Simulation summary

1. Cu in Fm-3m, brittle cleavage along a (111) sheet of Pt solutes occupying Cu lattice sites, 4.52 Pt per nm² or 1 per 4 primitive cells of the plane, neutral cell, cut between atomic planes 2.06 Å apart: r2SCAN traction at a rigid opening displacement of 0.25 Å 19.3 GPa, traction at a rigid opening displacement of 0.45 Å 22.3 GPa, traction at a rigid opening displacement of 0.65 Å 21.0 GPa, traction at a rigid opening displacement of 0.9 Å 17.2 GPa, traction at a rigid opening displacement of 1.4 Å 9.92 GPa, traction at a rigid opening displacement of 2.2 Å 3.64 GPa